Computed values

With r2SCAN+rVV10, we obtain for a free-standing (110)-cut membrane of rutile-structured SnO2 (P42/mnm) comprising 4 cationic layers (2×1 supercell, 2 HCl adsorbed on each surface per 43 Å² cell) (remark: not checked against measurements) a distance between cation planes 1 and 2, counting inward from the surface (average of top and bottom faces) of 3.353 Å and a distance between cation planes 2 and 3, counting inward from the surface (average of top and bottom faces) of 3.358 Å.

Calculations on gaseous As(NMe2)⁻ (anion of: (dimethylamido)arsenic) with ωB97M-V//ωB97X-D3(BJ) yield a lowest-energy spin multiplicity of 2.

Calculations on the aqueous cleavage of the Si-Si bond of SiH(SiH3)2-SiH3 (a cluster model of silicon) by F⁻ with NH4⁺ (3 further explicit waters, etchant at 1 mol/L, its parts already together, an alternative to the lowest path found, associative path) with r2SCAN-D4/SMD//B3LYP-D4 (remark: this method missed its lab check; rough, as a constrained structure stands in for a saddle) yield a Gibbs free energy barrier at 25 °C (largest rise from the reactants or any preceding minimum) of 130.4 kJ/mol.

Calculations on off-center N on Mo's site in AlMo3 (No. 223) with RPBE + defect scattering theory (remark: not checked against measurements; another form has nearly the same energy) yield a dρ_0/dc (c → 0) of 41.3 μΩ cm per at.%.

Calculations on H interstitial in amorphous In-Ga-Zn-O (In:Ga:Zn = 1:2:1) (sample #3 (171 atoms), Fermi level at the CBM, relative to ½H2) with HSE06 (remark: a learned potential made the glass; the activation energy is too high, to judge by measurements) yield a sum of the lowest formation energy and the long-range migration barrier, charge +1 of 0.61 eV.

Calculations on O in an interstitial position in NTi2 (No. 136) (at 1 bar O2, assuming no compound formation) with PBEsol on rescaled r2SCAN geometries (remark: not checked against measurements; beyond the dilute limit, so only a formal value) yield a log10 of the equilibrium concentration of dissolved O in atoms per host atom at 100 °C of 52.2, a log10 of the equilibrium concentration of dissolved O in atoms per host atom at 400 °C of 26.8 and a log10 of the equilibrium concentration of dissolved O in atoms per host atom at 800 °C of 15.1.

With r2SCAN+rVV10, we obtain for bis(cyclopentadienyl)dimethylhafnium adsorbed on a full inhibitor layer of (dimethylamino)trimethylsilane (bound by SiMe3(NMe2) + H* → SiC3H9* + C2H7N; 2.8 per nm²), less one molecule per cell, on amorphous SiO2 with 4.1 OH per nm² (1.45 nm² cell) (remark: not checked against measurements; one patch of a glass that a learned potential made; the slab has a lower form) an E_ads of the molecule (negative = bound) of -0.78 eV.

Calculations on wurtzite AlN with In on 33.3% of the cation sites ((0001) film at -2% biaxial strain, one quasi-random Al32In16N48 cell, lowest unconstrained path found for polarization reversal in 48 formula units) with LDA (remark: not checked against measurements) yield a switching barrier Eb of 104.8 meV per formula unit.

Calculations on the reaction Ti(N(CH3)2)2(NH2)* → Ti(N(CH3)2)2* + NH2* on N/Ti-terminated TiN(100) with RPBE//rev-vdW-DF2 (remark: this method puts whole depositions too far uphill) yield a ΔE_rxn (species adsorbed separately) of 0.87 eV.

With r2SCAN+rVV10 on r2SCAN geometries, we obtain for Tl_i in amorphous Si3N4 (charge state +1, averaged over cells) (remark: not checked against measurements; a learned potential made the glass; the guest binds to a flaw of the glass in some cells; a lower path may be missing) a migration barrier over 10 Å from the lowest-energy site of 6.26 eV.

With RPBE//r2SCAN+rVV10, we obtain for the etch step *WOCl + *Cl → WOCl2(g) (the W is an adatom, and takes Cl from the terrace) on W(110) with a terrace Cl coverage of 5.3 nm⁻² (surface unit cell of 1.13 nm²) (remark: not checked against measurements; the open-shell product is less sure) a reaction energy to the separated products of 3.42 eV, a desorption energy of the gaseous reaction product of 2.96 eV and an E_des of the product from its lowest-energy adsorbed state found of 3.39 eV.

Calculations on the reaction N (adatom) + Ge (top layer) → N (top layer) + Ge (adatom) (incorporation of an adatom) on clean Si(001)-2×1, with its top layer of Ge (2.36 nm² surface cell) with r2SCAN+rVV10 yield a mean length of the N atom's bonds to the host (as an adatom) of 1.87 Å and a mean length of the N atom's bonds to the host (in the top layer) of 1.85 Å.

Calculations on the band of the symmetric Si-Cl stretch of Cl bonded to Si (mixed with the Si-Si stretch of SiH bonded to two Cl and Si; one mode per cell) at the reacting site after the step SiH2Cl2(g) → SiHCl2* + H* (at the two atoms of one dimer (bare Si and bare Si)) on clean Si0.5Ge0.5(001)-2×1 (2.5 nm² supercell) with r2SCAN+rVV10 (remark: not checked against measurements; this method's intensities are noisy on Si and Ge, and weak ones by twofold or more; the product may have lower forms) yield an IIR per cell (E ⊥ surface) of 21 km/mol.

Calculations on the gas-phase reaction GaMe(NMe2)2 → GaMe(NMe2) + NMe2 with r2SCAN-D4//PBE0-D3(BJ) (remark: not checked against measurements) yield a bond dissociation enthalpy at 298 K of 284.0 kJ/mol.

With r2SCAN+rVV10, we obtain for O/Pt(111) with 22.5 O atoms nm⁻² adsorbed on the originally clean surface (surface unit cell of 0.80 nm²) (remark: a rebuilt layer, which a real surface needn't reach; r2SCAN+rVV10's magnetism here may be an artefact) an initial mean Bader charge on lifted surface Pt with 6 bonds to added O of -0.05 e, an average Bader charge after modification on lifted surface Pt bonded to 6 added O of 1.57 e, a mean interatomic distance r(Pt–Pt) in the intact back bonds before the surface is modified, for a lifted surface Pt that goes on to bind 6 added O of 2.776 Å and a mean length after the modification step of the back bonds to platinum that remain intact, at a lifted surface platinum atom bonded to 6 of the added oxygen atoms of 3.185 Å.

Calculations on Sn/Rh(111) surface alloy with 0.25 ML Sn in the top layer with r2SCAN+rVV10 (remark: the slab's magnetism may be an artefact; the added element's arrangement is assumed) yield a vacuum work function of 4.89 eV.

With r2SCAN + SOC + Boltzmann transport with a constant mean free path, we obtain for Zr3Al3C5 (P63/mmc) (r2SCAN structure) (remark: the same calculation in r2SCAN missed its lab check; so anisotropic that a polycrystal's value can lie far from the mean; numerically unsure, as it hardly conducts in one direction) a low-field ordinary Hall constant at 295 K for a field applied along the a direction (positive if hole-like) of -4.75 ×10⁻¹⁰ m³/C, an initial slope dρ_H/dB of the ordinary Hall resistivity at 295 K for B ∥ c (negative if electron-like) of -6.34 ×10⁻¹⁰ m³/C and an orientationally averaged weak-field ordinary Hall coefficient at 295 K of -5.28 ×10⁻¹⁰ m³/C.

With r2SCAN, we obtain for a Zn atom (bonded to 4 O; to 5 O without the defect; 2.29 Å from the defect) at an O vacancy (charge +2; the missing O was bonded to 2 In and 2 Zn; nearest metals In at 2.2 Å, Zn at 2.3 Å, Zn at 2.4 Å, In at 2.5 Å and In at 3.4 Å) in amorphous phase of In-Ga-Zn-O with 4:2:3 cation stoichiometry (remark: not checked against measurements; a learned potential made the glass; without the cell's charged background, about 0.2 eV higher per unit of positive charge; with the core hole its sign may differ) a Zn 1s binding energy shift in the initial-state approximation, relative to the Zn mean in the pristine film of 0.13 eV and a defect-induced initial-state shift in the Zn 1s binding energy of the same atom of 0.66 eV.

Calculations on the reaction OH* + BuPO3H2 → O2P(OH)Bu* + H2O (BuPO3H2 = butylphosphonic acid) on a-HfO2 with a surface OH coverage of 6.7 per nm² (10 Pa gas pressure, 1.19 nm² cell) with transition-state theory on HSE06-D3(BJ)//r2SCAN+rVV10 (remark: r2SCAN+rVV10 missed its lab check on sticking probabilities; a higher saddle may lie on the way; a lower path may exist; one patch of a glass that a learned potential made; with estimated vibrations) yield an Ea(from adsorbed state, 250 °C) in the Arrhenius rate law of 0.17 eV, a base-10 logarithm of the unimolecular rate constant from the adsorbed state in s⁻¹ at 250 °C of 11.0, a log10 kr (reverse reaction, kr in s⁻¹) at 250 °C of 12.1 and a log10 of the reactive uptake coefficient at 250 °C of 0.0.

Calculations on the gas-phase dissociative electron attachment e⁻ + C5Me5H → C10H15⁻ (SMILES [CH2]C1=C(C)C(C)C(C)=C1C) + H (parent molecule: pentamethylcyclopentadiene) with PBE0-D3(BJ)//ωB97X-D3(BJ) (remark: not checked against measurements) yield a reaction threshold energy from thermochemistry at 0 K of 3.06 eV.

Calculations on the gas-phase dissociative ionization e⁻ + SO(OH)2 → S(OH)2 + O⁺ + 2 e⁻ (parent molecule: sulfurous acid) with B2GP-PLYP-D3(BJ)//ωB97X-D3(BJ) (remark: not checked against measurements) yield a reaction threshold energy from thermochemistry at 0 K of 18.51 eV.

With LAK on r2SCAN geometries, we obtain for a-InGaZnO4 obtained at a quenching rate of 270 K ps⁻¹ (non-defective) (remark: such values missed their lab check, which had only other elements; a learned potential made the glass) a site- and sample-averaged magnitude of the quadrupolar coupling C_Q for ¹¹⁵In (8 quenched samples) of 209 MHz, a mean absolute C_Q(¹¹⁵In), min. of 8 quenched samples of 195 MHz, a maximum over 8 quenched structures of the average absolute quadrupolar coupling C_Q for ¹¹⁵In of 224 MHz and a scatter (1σ) of the mean size of the quadrupole coupling C_Q of ¹¹⁵In (over 8 quenched samples) of 12 MHz.

With r2SCAN+rVV10//rev-vdW-DF2, we obtain for the ALD surface step Si2H6* + F* → SiH3SiH2* + HF* on Mo(110) with 7.1 nm⁻² of preadsorbed F (1.12 nm² surface supercell) (remark: not checked against measurements; the layer rearranges into a higher form than its reference, and a lower one may exist; an adsorbate has partly split; an adsorbed state may be short-lived; it may split as it lands) a ΔE_rxn (species adsorbed separately) of -0.03 eV.

Calculations on the reaction O-H* + MoO2Cl2 → O-MoO2Cl* + HCl at a full inhibitor layer of trimethoxy(propyl)silane (bound by Si(nPr)(OMe)3 + H* → SiC5H13O2* + CH4O; 2.3 per nm²), less one molecule per cell, on monoclinic ZrO2(-111), hydroxylated (4.5 bridging OH per nm²) (10 Pa gas pressure, 1.33 nm² cell) with transition-state theory on ωB97M-V//r2SCAN+rVV10 (remark: not checked against measurements; an unconfirmed saddle; with estimated vibrations) yield an Ea(from adsorbed state, 400 °C) in the Arrhenius rate law of 0.79 eV, a base-10 logarithm of the unimolecular rate constant from the adsorbed state in s⁻¹ at 400 °C of 7.3, a log10 kr (reverse reaction, kr in s⁻¹) at 400 °C of 8.1 and a log10 of the reactive uptake coefficient at 400 °C of 0.0.